methylated amorphous SiO2 as a model for SiOCH, with 2.8 Si–CH3 nm⁻² and 1.4 OH nm⁻², tricarbonyl(trimethylenemethane)ruthenium adsorbed on a full inhibitor layer of methanesulfonic acid (bound by MeSO3H + OH* → CH3SO3* + H2O; 0.7 per nm²), A = 1.45 nm² per cell by rev-vdW-DF2//r2SCAN+rVV10 (remark: not checked against measurements; one patch of a glass that a learned potential made; the slab may have a lower form) => molecular ΔE_ads (negative for binding) -0.41 eV
Si-terminated bare CoSi2(111) surface (outermost trilayer Si-Co-Si), Si atom (bonded to 2 F, and to Co and Si of the surface) of intact adsorbed SiF2, 0.91 nm⁻² coverage by r2SCAN ΔSCF on r2SCAN+rVV10 geometries (remark: its lab check passed, but had no case like this) => binding energy Eb of the silicon 2p3/2 level with respect to the Fermi energy after calibration to one experimental line 101.12 eV, Si 2p3/2 binding energy shift relative to the substrate peak 1.73 eV, ΔBE_initial(Si 2p3/2) vs. substrate peak 1.19 eV, Si 2p3/2 final-state shift vs. the substrate line 0.54 eV
bare Si(100), with buckled dimers (p(2×2)), Ti atom (in Br3Ti; bonded to 3 Br, and to 4 Si of the surface) of reacted TiBr4 (split into Br3Ti (on Si) and Br (on Si)), coverage 0.85 per nm² by r2SCAN on r2SCAN+rVV10 geometries (remark: other products may be lower; less sure, as electrons probably drifted into a level that the hole pulls down) => Q_Bader of Ti (final state, incl. core-hole charge) 1.21 e, increase in the adsorbate's Bader electron population with the core hole (an overestimate of the charge transfer) 0.99
the aqueous equilibrium [FeF4(H2O)2]⁻ + F⁻ ⇌ [FeF5(H2O)]²⁻ + H2O by LC-ωPBE-D3(BJ)/SMD//B3LYP-D4 with no outer waters (remark: the same calculation in ωB97M-V/SMD missed its lab check; the method's mean absolute error on like measurements is 8.8 log units) => log₁₀ K_bind (25 °C) 8.8
Mg-doped wurtzite ZnO with Mg on 66.7% of cation sites, (0001) layer under equibiaxial strain of +2%, one Mg32Zn16O48 special quasi-random cell, domain-wall-free polarity inversion through the h-BN-like layered structure by r2SCAN+rVV10 (remark: not checked against measurements) => ferroelectric switching barrier 29.7 meV per formula unit, energy difference between the reversed and initial states at fixed dopant positions -0.2 meV per formula unit
breakup of the free negative ion CF3O⁻ into CF3 and O⁻ fragments, parent molecule: trifluoromethoxy radical by ωB97M-V//ωB97X-D3(BJ) (remark: not checked against measurements) => dissociation energy (T = 0 K) 7.27 eV
initially bare MgO(100), after replacing 5.7 O per nm² by 2 Br each, reaction O(surface) + 2 HBr(g) → 2 Br(surface) + H2O(g), surface area of 1.41 nm² per cell by HSE06//r2SCAN+rVV10 (remark: not checked against measurements; a rebuilt layer, which a real surface needn't reach) => avg. reaction energy, zero to current coverage -0.71 eV, avg. reaction energy, initial coverage 2.8 nm⁻², final coverage as stated -0.53 eV
the aqueous cleavage of the Si-H bond of Si(SiH3)3-H (a cluster model of silicon) by water (helped by F⁻), 3 further explicit waters, etchant at 1 mol/L, associative path by ωB97M-V/C-PCM//B3LYP-D4 (remark: this method missed its lab check) => relative Gibbs energy of the pre-reactive complex (25 °C, separated reactants as zero) 33.9 kJ mol⁻¹, Gibbs energy change at 25 °C on going from the separated reactants to transition state 1 (Si-O formation accompanied by 2 H transfers) 103.2 kJ mol⁻¹, free energy ΔG of the reaction intermediate referenced to infinitely separated reactants (adduct, 25 °C) 97.6 kJ mol⁻¹, Gibbs free energy ΔG at 25 °C of the second transition state, in which the Si–H bond breaks and hydrogen is transferred, referenced to infinitely separated reactants 126.3 kJ mol⁻¹, G_rel of the product complex (25 °C, reference: infinitely separated reactants) -18.6 kJ mol⁻¹
bare Mo(110), reaction Mo(PhEt)2 → C16H19Mo* + H* (by C-H scission; Mo(PhEt)2 = bis(ethylbenzene)molybdenum) at a full inhibitor layer of acetic acid (bound by AcOH → C2H3O* + O* + ½ H2; 3.9 per nm²), 1.54 nm² cell, gas at 10 Pa by transition-state theory on optB88-vdW//r2SCAN+rVV10 (remark: not checked against measurements; assumes that the H is carried off; its electronic state is in doubt; with estimated vibrations) => log10 of the net turnover frequency in s⁻¹ at 150 °C, neglecting competing reactions -17.1, log10 of the net turnover frequency in s⁻¹ at 250 °C, neglecting competing reactions -12.8, log10 of the net turnover frequency in s⁻¹ at 350 °C, neglecting competing reactions -11.0
VN (P-6m2), Co migration by the vacancy mechanism, on V's site, paired with a vacancy of V by PBEsol on r2SCAN geometries (remark: not checked against measurements) => impurity–vacancy binding energy (positive if attractive) 0.17 eV
Si3Ge (P-4m2) with B on 1.56% of the Ge sites (1.9×10²⁰ cm⁻³), ordered alloy, periodic array of neutral dopants, at the undoped r2SCAN lattice, no spin-orbit coupling by r2SCAN meta-GGA (remark: not checked against measurements) => hole Fermi energy Ev − EF of the undoped host at equal hole density in the rigid-band approximation 0.124 eV, Fermi-level density of states N(EF) for the same number of holes in rigid host bands 2.6e+21 per eV per cm³
bare Ru(0001), reaction AlMe2(OiPr) → AlMe(OiPr)* + Me* (AlMe2(OiPr) = isopropoxodimethylaluminium) at a full inhibitor layer of butanethiol (bound by BuSH → C4H9S* + ½ H2; 5.7 per nm²), 1.57 nm² cell by optB88-vdW//r2SCAN+rVV10 (remark: not checked against measurements; an unconfirmed saddle; the inhibitors move aside, over an unknown barrier) => apparent barrier (transition state vs. separated reactants) 2.09 eV, transition-state energy relative to the adsorbed state 2.68 eV
Hf0.5Zr0.5O2 in the tetragonal P42/nmc structure with Co replacing 9.38% of the cations, charge-balanced by vacancies on 4.69% of the O sites, zero external stress, random alloy modelled by one Zr15Hf14Co3O61 SQS by DFT (PBEsol) (remark: not checked against measurements; the tetragonal cell is distorted, and is tetragonal only on average; the gap is narrow, which makes responses unsure) => mean optical dielectric constant 5.40
gaseous TaMe⁺, quartet, cation of: methyltantalum by ωB97M-V//ωB97X-D3(BJ) (remark: the doublet is spin-contaminated, so the true gap may differ much) => electronic energy of the doublet relative to the quartet 0.21 eV
CH3NCH2 adsorbed on W(110) by r2SCAN+rVV10//rev-vdW-DF2 (remark: the same calculation in rev-vdW-DF2 missed its lab check on binding energies) => ΔG of adsorption at 200 °C and a pressure of 10 Pa, harmonic adsorbate model -1.87 eV, ΔG of adsorption at 300 °C and a pressure of 10 Pa, harmonic adsorbate model -1.59 eV, ΔG of adsorption at 400 °C and a pressure of 10 Pa, harmonic adsorbate model -1.32 eV
clean Rh(111), O atom (bonded to H and C, and to Rh of the surface) of intact adsorbed EtOH, 1.01 nm⁻² coverage by r2SCAN ΔSCF on r2SCAN+rVV10 geometries (remark: not checked against measurements) => core-level O 1s binding-energy shift (relative to O bonded to H and C in gaseous EtOH, after adding the adsorbate-free surface's work function) -0.88 eV, initial-state part of the O 1s shift (relative to O bonded to H and C in gaseous EtOH, after adding the adsorbate-free surface's work function) 2.44 eV, final-state (screening) part of the O 1s shift (relative to O bonded to H and C in gaseous EtOH, after adding the adsorbate-free surface's work function) -3.32 eV
F-43m GaAs with [S_As] = 1.4×10²¹ cm⁻³ (6.25% of As sites), periodic neutral impurities, r2SCAN lattice of the undoped host, spin-orbit coupling neglected by r2SCAN meta-GGA (remark: the same calculation in HSE06 missed its lab check; the Fermi level is uncertain; the sampled k-points may miss some valleys) => EF relative to the VB edge 1.788 eV, blue shift of the absorption edge 0.947 eV
single gas-phase pair of neutral Hg atoms, lowest electronic state found, classical scattering by the repulsive part of the potential, Hg striking Hg at rest, by laboratory energy by scalar-relativistic r2SCAN (remark: not checked against measurements) => Sn at 200 eV 629 eV Å², Sn at 600 eV 1240 eV Å², Sn at 2000 eV 2420 eV Å², Sn at 6000 eV 4190 eV Å²
Rh adatom on Rh-terminated Pnma Rh2Si(100), unreconstructed, termination with the lowest surface energy by RPBE (remark: the same calculation in r2SCAN missed its lab check on pure metals' adatoms) => Em (∥ [010]) 0.93 eV, E_f + Em, diffusion ∥ [010], stoichiometric, 300 °C 1.35 eV
TiAl (P4/mmm), superlattice intrinsic stacking fault on (111), with a shift of 1/6[11-2], under 2% tensile biaxial strain in the plane by PBEsol on r2SCAN geometries (remark: the same calculation in r2SCAN missed its lab check) => fault energy per unit area 139 mJ/m²
the reaction Mo((CH3)3CNH)(NH2)* → Mo(NH2)* + (CH3)3CNH* on Mo/N-terminated β-Mo2N(001) by optB88-vdW//rev-vdW-DF2 (remark: the same calculation in rev-vdW-DF2 missed its lab check; the program warned about an electronic state) => reaction barrier measured from the adsorbed reactant 1.08 eV
a Si dangling bond (backed by two Si and one O) near the interface of SiO2 on Si(001), 1.2 Å into the Si from interface 1, total charge 0, reaction: Si• + NH3 → Si-NH2 + H by LC-ωPBE (remark: one path at one site in one model; the released atom ends up bonded, not free; an end point may not be fully relaxed; the path dips below its end; not checked against measurements) => ΔEFS vs. DB⁰ + NH3(g) -0.07 eV
a free-standing (001) film of 6 cation layers cut from polar orthorhombic (Pca21) HfO2, polar axis c, at +1.5% biaxial strain, with 1 × (OH⁻ added on the positive face and H⁺ added on the negative face) per 27 Å² cell by r2SCAN+rVV10 (remark: not checked against measurements) => average M–O_2c bond length on the positive polar face 2.00 angstrom, average Bader charge of 2-fold coordinated O on the positive polar surface -1.29 e, average M–O_4c bond length on the positive polar face 2.22 angstrom, average Bader charge of 4-fold coordinated O on the positive polar surface -1.36 e, avg. OH–cation bond length (CN 2, positive polar face) 2.25 angstrom, mean Bader charge of μ_2-OH on the face at the positive end of the polarization -0.71 e
single Ir adatom at an Ag-substituted A-type step of Ir(111), with every second edge atom replaced by Ag by transition-state theory on RPBE with r2SCAN+rVV10's prefactor (remark: the same calculation in r2SCAN+rVV10 missed its lab check on barriers; the adatom is metastable, as it's lower once it enters or rearranges the surface; the added element's arrangement is assumed) => hopping rate per path along the step edge, at its foot, at 25 °C 4.9e-08 s⁻¹, hopping rate per path along the step edge, at its foot, at 100 °C 0.00047 s⁻¹, hopping rate per path along the step edge, at its foot, at 250 °C 17 s⁻¹, hopping rate per path along the step edge, at its foot, at 400 °C 5500 s⁻¹
gaseous SiMe3(OPh), name: trimethyl(phenoxy)silane by ωB97X-D3(BJ) => ZPE 5.658 eV
Y3Al5O12 garnet, point defect As_O by r2SCAN with HSE06 band edges (remark: such peaks were too low in GaN; this method missed its lab check on levels) => vertical emission energy for radiative hole capture by the -1 state 3.02 eV
amorphous Si3N4, surface groups: 4.3 NH2/nm² + 4.3 NH/nm², reaction Ru(tmm)(CO)3 → Ru(tmm)(CO)2* + CO (Ru(tmm)(CO)3 = tricarbonyl(trimethylenemethane)ruthenium) at a full inhibitor layer of hexafluoroacetylacetone (enol) (bound by Hhfac + NH2* → C5HO2F6* + NH3; 1.7 per nm²), less one molecule per cell,, A = 1.16 nm² per cell by optB88-vdW//r2SCAN+rVV10 (remark: not checked against measurements; its edge-sharing tetrahedra may be unusually reactive; one patch of a glass that a learned potential made; the slab has a lower form) => final-state energy with products adsorbed, relative to reactants at infinite separation 0.30 eV, net reaction energy with reactants and products at infinite separation 0.60 eV
product complex for the gas-phase ligand-exchange reaction TiBr4 + Zn(C2H5)2 → Ti(C2H5)Br3 + Zn(C2H5)Br, multiplicity = 1 by ωB97M-V//ωB97X-D3(BJ) (remark: not checked against measurements) => enthalpy relative to the separated reactants at 298 K -84.4 kJ mol⁻¹
clean (10-10) surface of AlN, F atom (bonded to Al of the surface) of reacted CF2 (split into CF (on Al and N) and F (on Al)), 1.08 nm⁻² coverage by HSE06 ΔSCF on r2SCAN+rVV10 geometries (remark: not checked against measurements; other products may be lower) => ΔBE(F 1s) vs. F bonded to C in CF2(g) -6.46 eV
gas-phase SiF3⁺ production via e⁻ + SiF3(NCO) → SiF3⁺ + NCO + 2e⁻ by PBE0-D3(BJ)//ωB97X-D3(BJ) (remark: not checked against measurements) => minimum energy thermochemically required for the reaction at 0 K 14.60 eV
a-InZnO (In:Zn = 5:1), In atom (bonded to 6 O; 2.56 Å from the defect) at interstitial H (charge -1; as a hydroxyl; nearest metals In at 2.4 Å, In at 2.6 Å, In at 2.6 Å, In at 2.9 Å and In at 3.0 Å) by HSE06 on r2SCAN geometries (remark: such values missed their lab check, which had only other elements; a learned potential made the glass; it may ionize in a larger cell; metals trap two of the electrons, and in HSE06 such forms are almost never as stable as charge +1; includes a lasting rearrangement of the glass; the sign means little, as η is near 1) => ¹¹⁵In quadrupolar coupling constant C_Q 181 MHz
hydroxylated monoclinic ZrO2(-111), with 4.5 bridging OH per nm², reaction C2H3O2* + H2O → AcOH + OH* at a full inhibitor layer of acetic acid (bound by AcOH + OH* → C2H3O2* + H2O; 4.5 per nm²), 1.33 nm² cell, gas at 10 Pa by transition-state theory on HSE06-D3(BJ)//r2SCAN+rVV10 (remark: r2SCAN+rVV10 missed its lab check on layers' densities and losses; a higher saddle may lie on the way; the loss may only thin the layer; the saddle may be that of another motion) => log10 of the net turnover frequency in s⁻¹ at 150 °C, neglecting competing reactions -6.6, log10 of the net turnover frequency in s⁻¹ at 250 °C, neglecting competing reactions -3.6, log10 of the net turnover frequency in s⁻¹ at 350 °C, neglecting competing reactions -2.2, log10 of the net turnover frequency in s⁻¹ at 450 °C, neglecting competing reactions -1.6